Computed values

We ran LDA on tetragonal (P42/nmc) Hf$_{0.5}$Zr$_{0.5}$O$_{2}$:Y with Y at a cation-site fraction of 12.5% and compensating V_O at an O-site fraction of 3.12% (stress-free, one quasi-random Hf14Zr14Y4O62 cell) (remark: not checked against measurements) and found that its mean electronic dielectric constant is 5.23.

We ran r²SCAN on an O atom (neighbours Ga at 1.86 Å (which has 4 O), Zn at 2.14 Å (5 O), In at 2.24 Å (5 O), In at 2.27 Å (5 O); 3.03 Å from the defect) at an O vacancy (charge +1; the missing O was bonded to 3 In; nearest metals In at 1.8 Å, In at 2.3 Å, In at 2.7 Å, In at 3.8 Å and In at 3.9 Å) in a-In–Ga–Zn–O with cation ratio In:Ga:Zn = 4:1:1 (remark: not checked against measurements; a learned potential made the glass; it may ionize in a larger cell; this form is never the stable one in HSE06) and found that its Fermi contact coupling A$_{iso}$ of ¹⁷O is -81.0 MHz, its principal value of A(¹⁷O) with the smallest magnitude is -70.0 MHz, its intermediate-magnitude principal component of the oxygen-17 hyperfine interaction is -71.0 MHz and its principal ¹⁷O HFCC (largest in magnitude) is -101 MHz.

We ran r²SCAN on a free-standing 1.07 nm thick (111) film of nickel monoaluminide (NiAl) (space group Pm$\bar{3}$m) (13 atomic layers, both faces Al-terminated, with 7.1 H atoms/nm² adsorbed in an ordered layer on the top face, 300 K, current along [10-1], by projection on atomic spheres) and found that its ballistic conductance projected onto layer 6 from the top (Ni), normalised to the total is 13.3 %, its ballistic conductance projected onto layer 7 from the top (Al), normalised to the total is 1.2 %, its ballistic conductance projected onto layer 8 from the top (Ni), normalised to the total is 15.9 %, its ballistic conductance projected onto layer 9 from the top (Al), normalised to the total is 1.3 %, its ballistic conductance projected onto layer 10 from the top (Ni), normalised to the total is 16.1 % and its ballistic conductance projected onto layer 11 from the top (Al), normalised to the total is 1.6 %.

We ran DD-PBE0 on N_O in amorphous In-Ga-Zn-O (In:Ga:Zn = 4:2:3) (at an O site originally bonded to Ga at 1.85 Å, Zn at 1.87 Å, In at 2.14 Å) (remark: a learned potential made the glass; not checked against measurements, and a related check on crystals missed; a single hole may be bound too weakly; one site in one model) and found that its effective U parameter (correlation energy) is 0.22 eV.

We ran G₀W₀@r²SCAN + r²SCAN relaxation energies on interstitial Si in wurtzite BeO (space group P63mc) (remark: a lower state may be missing; an unsure finite-size correction; the host's gap may be too narrow; not converged with the cell's size; not checked against measurements) and found that its transition level ε(4+/2+) measured from the VBM is 4.61 eV and its transition level ε(2+/0) measured from the VBM is 7.06 eV.

When gaseous PH2(vinyl) is calculated with PBE0-D3(BJ), the d_P-H (central atom-ligand bond) is 1.422 Å, the d_P-C (central atom-ligand bond) is 1.823 Å, the intrinsic atomic orbital partial charge on the central phosphorus is 0.18 e and the central-atom P charge from Bader charge analysis is 1.55 e.

We ran HSE06 on r²SCAN+rVV10 geometries on zinc blende Al0.83Sc0.17N with Lu on 2.08% of the cation sites (stress-free, one quasi-random Al39Sc8LuN48 cell) (remark: not checked against measurements) and found that its energy relative to the wurtzite-type (B4) structure is 80.4 meV per formula unit.

When a free pair of neutral nickel and palladium atoms (lowest electronic state found, positive if the Pd end is positive) is calculated with scalar-relativistic r²SCAN, the dipole moment at a separation of 0.7 Å is 2.77 D, the dipole moment at a separation of 0.8 Å is 2.66 D, the dipole moment at a separation of 0.9 Å is 2.59 D, the dipole moment at a separation of 1 Å is 2.46 D, the dipole moment at a separation of 1.1 Å is 1.96 D and the dipole moment at a separation of 1.2 Å is 1.68 D.

When gaseous Hf2I8 in the saturated vapor over solid HfI4 (chain structure, space group C2/c, 4 formula units per primitive cell) is calculated with r²SCAN+rVV10//rev-vdW-DF2 (remark: the same calculation in rev-vdW-DF2 missed its lab check on differences between like compounds; melting and decomposition are ignored; the crystal's vibrations may need more k-points), the y$_{i}$ at T$_{sat}$(1 Torr) is 1.8e-08.

We ran a collision-limit estimate on ωB97M(2)//PBE0-D3(BJ) on the gas-phase reaction ZrEt3 → ZrEt2 + Et (remark: not checked against measurements; a ground state's spin is unsure) and found that its common logarithm of an upper bound on the high-pressure-limit rate constant in s⁻¹ at 200 °C is -12.2, its common logarithm of an upper bound on the high-pressure-limit rate constant in s⁻¹ at 300 °C is -6.9 and its common logarithm of an upper bound on the high-pressure-limit rate constant in s⁻¹ at 400 °C is -3.2.

When the reaction RuO4 → RuO3* + O* at a full inhibitor layer of trimethylamine (bound by NMe3 → C3H8N* + ½ H2; 3.2 per nm²), less one molecule per cell, on clean (0001) facet of Ru (1.57 nm² cell) is calculated with r²SCAN+rVV10 (remark: an unconfirmed saddle), the QTAIM charge of the reacting O atom at the transition state is -0.99 e.

We ran RPBE//rev-vdW-DF2 on CH$_{3}$CH$_{2}$CH$_{3}$_ads on copper (111) (remark: the same calculation in rev-vdW-DF2 missed its lab check) and found that its binding energy to the surface (negative if bound) is 0.23 eV and its formation energy relative to CH$_{4}$(g) and H$_{2}$(g) is 1.83 eV.

We ran transition-state theory on ωB97M-V//r²SCAN+rVV10 on (cyclopentadienyl)tris(dimethylamido)hafnium adsorbed on a full inhibitor layer of isopropanol (bound by iPrOH + OH* → C3H7O* + H2O; 5.0 per nm²), less one molecule per cell, on a-HfO$_{2}$ slab with 6.7 surface OH per nm² (1.19 nm² cell, gas at 10 Pa) (remark: not checked against measurements; one patch of a glass that a learned potential made; with estimated vibrations) and found that its base-10 logarithm of the equilibrium fractional coverage of the intact adsorbate at 250 °C, without reactions is -8.3.

We ran ωB97X-D3(BJ) on the gas-phase reaction HF + cyclo[OSiH2OSiH2OSiH2OSiH2] → HOSiH2OSiH2OSiH2OSiH2F (second reactant: a molecular model of a siloxane ring of four Si; surface modeled: silica) and found that its distance between the H and F atoms of the reacting bond in the first reactant is 0.93 Å, its MBO of the reacting H–F bond in reactant 1 is 0.97, its d(Si–O) of the reacting bond in the second reactant is 1.63 Å, its MBO(Si–O) for the reacting bond in the second reactant is 1.12 and its net atomic charge of the reacting Si in reactant 2 by Hirshfeld partitioning is 0.5 e.

We ran ωB97M-V//ωB97X-D3(BJ) on the gas-phase ion-pair formation e⁻ + Zr(NMe2)(OH)3 → Zr(NMe2)(OH)2⁺ + OH⁻ + e⁻ (remark: not checked against measurements) and found that its thermochemical onset at 0 K is 9.50 eV.

We ran HSE on near-interfacial oxygen vacancy in the Si$_{2}$N$_{2}$O/Si(001) system (2.8 Å into the amorphous Si2N2O from interface 2, at a site bonded to 2 Si) (remark: one site in one model; this method missed its lab check) and found that its isotropic 29Si hyperfine splitting constant of the atom bearing the most spin density, in the +1 charge state is -842.4 MHz.